Computed values

[DFT (PBEsol)] Ti2Co3Al (P4/mmm), -1.5% biaxial strain in the (001) plane: strain perpendicular to the (001) plane = 1.623 %